formula  space group  method  me*[010] [m₀]  electron effective mass along [001] [m₀]
monoclinic C17H18O4  Cc, No. 9  r²SCAN+rVV10  1.0  8.0